Simulation summary

When Ti$_8$VReOs$_2$B$_{12}$ (P2/m) is calculated with DFT (PBEsol), the density ρ is 7.97 g/cm³, the energy above the lowest-energy combination of other phases is 25 meV/atom and the DOS at E$_F$ is 0.20 per eV per atom.
When the YF$_3$(101) (Pnma)/Ba$_2$NF(01$\bar{1}$2) (R$\bar{3}$m) interface, coincidence cell 2 is calculated with r2SCAN+rVV10, the work of separation per unit area is 0.967 J m⁻², the closest atomic contact across the interface is 2.09 angstrom and the interface dipole is 1.71 eV.
We ran r2SCAN meta-GGA on TiNbNH (P3m1) and found that its first-step magnesium uptake by weight of starting material is 0.9 %.
We ran r2SCAN+rVV10 with HSE06 band edges on an Al(110) (Fm$\bar{3}$m) contact to Ga$_2$AsP(100) (P$\bar{4}$m2) [zincblende (110)] (remark: this method failed a lab check: a barrier's change between two metals on one substrate) and found that its Schottky barrier Φ$_n$ is 1.20 eV and its Schottky barrier Φ$_p$ is 0.564 eV.
We ran r2SCAN meta-GGA on the (132) surface of TiRu6Si5 (Cmmm) and found that its specific surface energy is 1.87 J m⁻².
We ran r2SCAN meta-GGA on ordered Hf$_{0.25}$Ti$_{0.75}$N (Cmmm) and found that its density ρ is 7.80 g/cm³, its energy above the lowest-energy combination of other phases is 31 meV/atom, its cohesive energy is 6.85 eV atom⁻¹ and its DOS at E$_F$ is 0.41 per eV per atom.
We ran r2SCAN+rVV10 on the RbF(100) (Fm$\bar{3}$m)/Cu$_3$NbSe$_4$(100) (P$\bar{4}$3m) interface and found that its closest atomic contact across the interface is 1.89 angstrom.
When Ru on InGaP2(110) is calculated with r2SCAN with HSE06 band edges (remark: this method failed a lab check: a barrier's change between two contacts on one III–V crystal; this method failed a lab check: a barrier's change between two nitrides or other such compounds on Si or Ge), the Schottky barrier Φ$_n$ is 0.508 eV and the Schottky barrier Φ$_p$ is 1.23 eV.
When the Nb$_3$Pt(100) (Pm$\bar{3}$n)/AlGaN$_2$(010) (Pmc2$_1$) [wurtzite (10-10)] interface is calculated with r2SCAN+rVV10 (remark: this method failed a lab check: work of separation), the work of separation per unit area is 3.96 J m⁻².
When the MgF$_2$(100) (P4$_2$/mnm)/CaMg$_2$N$_2$(0001) (P$\bar{3}$m1) interface is calculated with r2SCAN+rVV10, the work of separation per unit area is 0.668 J m⁻², the closest atomic contact across the interface is 1.99 angstrom and the interface dipole is 1.41 eV.
When the Li$_3$Sb(100) (Fm$\bar{3}$m)/GeAsSe(001) (Pnna) interface is calculated with r2SCAN+rVV10, the work of separation per unit area is 0.501 J m⁻², the closest atomic contact across the interface is 2.55 angstrom and the interface dipole is -1.51 eV.
When WMoC2 (P-6m2) is calculated with r2SCAN meta-GGA, the −ΔE$_{rxn}$ with solid Ni is 0.00 eV per Ni atom and the first-step nickel uptake by weight of starting material is 0.0 %.
We ran r2SCAN+rVV10 on Pnma Ca2SiO4(010) on Pca21 HfO2(210) and found that its work of separation per unit area is 2.46 J m⁻², its closest atomic contact across the interface is 2.02 angstrom and its interface dipole is -1.18 eV.
We ran r2SCAN+rVV10 on the Hf(0001) (P6$_3$/mmc)/TaS$_2$(0001) (P6$_3$/mmc) interface, coincidence cell 2 and found that its work of separation per unit area is 4.54 J m⁻², its closest atomic contact across the interface is 2.61 angstrom and its interfacial contact potential is -1.69 eV.
When the TiAlN$_2$(001) (P4/mmm) [rock salt (100)]/Re(10$\bar{1}$0) (P6$_3$/mmc) interface is calculated with r2SCAN+rVV10, the work of separation per unit area is 3.36 J m⁻², the closest atomic contact across the interface is 2.18 angstrom and the interfacial contact potential is -3.08 eV.
We ran r2SCAN+rVV10 with HSE06 band edges on MgCO$_3$(10$\bar{1}$4) (R$\bar{3}$c) grown on CuBSe$_2$(110) (I$\bar{4}$2d) and found that its valence band step from CuBSe$_2$ to MgCO$_3$ is -3.76 eV and its conduction band step from CuBSe$_2$ to MgCO$_3$ is 1.04 eV.